We ran SOGGA on a neutral silicon-on-nickel antisite in E-phase TiNiSi (24-atom cell) and found that its electronic DOS in a window of about ±0.4 eV centered on the Fermi energy is 0.585 states/eV per atom.

We ran MACE-MPA-0 (machine-learned potential) on a substitutional palladium impurity at the platinum site (4-fold site) in tetragonal Y2FePt3Ge4 [P-4m2] (1 in 12) and found that its substitutional energy is 0.3 eV.

When the (110) surface of Zn3S2Se [Cmc21] (7.6 Å film) is calculated with DFT (r2SCAN), the EA is 3.3 eV.

We ran HSE12s on a substitutional chlorine impurity at the sulfur site (site 1 of 3) in monoclinic TaMoS3Se [Cm] (1 in 18) and found that its electronic DOS in a window of about ±0.4 eV centered on the Fermi energy is 0.349 states/eV per atom.

We ran AM05 on a (0 1 0) slab of monoclinic AuZn5 [P21/m] (12.0 Å film) and found that its work function φ is 3.7 eV.

When a 2D form of monoclinic Hf2TiSe4Te2 [Cm] (1 layer) is calculated with r²SCAN+D3(BJ), the work function φ is 5.1 eV.

We ran DFT (r2SCAN) on a substitutional gold impurity at the nickel site in hexagonal Zr5NiSb3 [P63/mcm] (1 in 4) and found that its electronic DOS in a window of about ±0.4 eV centered on the Fermi energy is 0.597 states/eV per atom.

We ran mBEEF on a (0001) slab of hexagonal Fr2RbSb [P63/mmc] (12.0 Å film) and found that its calculated smallest valence-to-conduction band gap at the same k-point is 0.570 eV.

We ran hybrid DFT (HSE06) on Ti2SiMoC4 [P3m1] and found that its electronic DOS in a window of about ±0.4 eV centered on the Fermi energy is 0.273 states/eV per atom.

When a neutral Cu vacancy in Sc2CuGa2 [P4/mbm] (30-atom cell) is calculated with BEEF-vdW, the electronic DOS in a window of about ±0.4 eV centered on the Fermi energy is 0.675 states/eV per atom.

When rhombohedral Ca2RhAl3 [R-3m] is calculated with DFT (LDA), the electronic DOS in a window of about ±0.4 eV centered on the Fermi energy is 0.523 states/eV per atom.

We ran hybrid DFT (HSE06) on a (10-10) slab of hexagonal Mg2MnNi3 [P63/mmc] (8.4 Å film) and found that its electronic DOS in a window of about ±0.2 eV centered on the Fermi energy is 0.273 states/eV per atom, its electron spin polarization in an energy window around E_F is -20.46 % and its highest spin moment of any atom is 3.898 Bohr magnetons.

When hexagonal Pd6Ge2S [P-62m] is calculated with PET-OMat-S (machine-learned potential), the bulk modulus is 140 GPa.

We ran DFT (PBEsol) on orthorhombic BaSrMgZnN [Pmmm] and found that its electronic DOS in a window of about ±0.4 eV centered on the Fermi energy is 0.649 states/eV per atom, its shear modulus (VRH average) is 24.60 GPa, its VRH Young's modulus is 61.75 GPa, its Poisson's ratio (Voigt–Reuss–Hill average) is 0.255, its speed of sound (longitudinal, polycrystalline) is 4.136 km/s and its polycrystalline transverse sound velocity is 2.372 km/s.

We ran DFT (PBEsol) on tetragonal Zr3Ir [I-42m] and found that its E_f is -0.5 eV per atom.

When orthorhombic Hf5ZrVSb2 [Amm2] is calculated with DFT (PBEsol), the speed of sound (longitudinal, polycrystalline) is 3.987 km/s, the polycrystalline transverse sound velocity is 2.009 km/s and the θ_D from elastic constants is 244.6 K.

We ran DFT (PBEsol) on a (1 1 0) slab of tetragonal Mg5IrPd4 [P4/mmm] (9.0 Å film) and found that its work function φ is 4.2 eV.

We ran PET-OMAD-S (machine-learned potential) on a (1 0 0) slab of orthorhombic CuAsSe [Pnma] (5.8 Å film) and found that its surface formation energy is 0.4 J/m².

When Rh3Al [P4/mbm] is calculated with optPBE-vdW, the electronic DOS in a window of about ±0.4 eV centered on the Fermi energy is 0.865 states/eV per atom.

When monoclinic MgZrTa2O8 [P2] is calculated with DD-PBE0, the calculated width of the largest electronic gap close to E_F is 5.983 eV and the calculated E_gap (HOMO-LUMO) is 5.983 eV.

When triclinic In3Te2SeS [P-1] is calculated with DFT (PBEsol), the calculated bandgap is 0.0 eV.

When monoclinic La4Ni3Pt3Mn2Si8 [C2] is calculated with N12 (remark: doubtful: it includes the strain energy of another functional's geometry), the E_f is -1.0 eV per atom.

As measured, ZnO (wurtzite, P63mc) has a band gap of 3.37 eV. We ran hybrid DFT (HSE06) on rhombohedral ZnO [R3m] and found that its calculated width of the largest electronic gap close to E_F is 2.449 eV and its calculated E_gap (HOMO-LUMO) is 2.449 eV.

When a neutral gallium-on-lanthanum antisite in tetragonal LaCoGa6 [P4/mmm] (32-atom cell, from the pure elements) is calculated with hybrid DFT (HSE06) (remark: doubtful: it includes the strain energy of another functional's geometry), the defect formation enthalpy ΔH_f is 4.1 eV.

When a 2D form of Bi3InSb2Te9 is calculated with hybrid DFT (HSE06) (remark: doubtful), the EA is 4.4 eV.

When a substitutional tin impurity at the gallium site in monoclinic In2GaSb3 [C2/m] (1 in 4) is calculated with DFT (r2SCAN) (remark: doubtful), the substitutional energy is -0.1 eV.

We ran DFT (PBEsol) on orthorhombic LaMn2SiN [Cmcm] (remark: not the ground state) and found that its average volume per atom is 14 A^3/atom.

When a substitutional tin impurity at the scandium site in orthorhombic ScSCl [Pmmn] (1 in 8) is calculated with DFT (r2SCAN) (remark: doubtful: it includes the strain energy of another functional's geometry), the substitutional energy is 5.2 eV.

When a (1 0 0) slab of tetragonal BaBiS2F [P4/nmm] (6.3 Å film) is calculated with hybrid DFT (HSE06), the ionization potential is 4.5 eV.

When monoclinic Zn2CdBeS2Te2 [Pm] is calculated with PET-OMAD-S+D3(BJ) (machine-learned potential), the average volume per atom is 23 A^3/atom.

When a neutral vacant oxygen site in rhombohedral Sr2TlSbO6 [R-3] (30-atom cell) is calculated with hybrid DFT (HSE06), the calculated width of the largest electronic gap close to E_F is 1.071 eV and the calculated E_gap (HOMO-LUMO) is 1.071 eV.

We ran DFT (LDA) on a (1 1 0) slab of orthorhombic CsUAuTe3 [Cmcm] (12.5 Å film) and found that its magnetic moment is 0.3 Bohr magnetons per atom.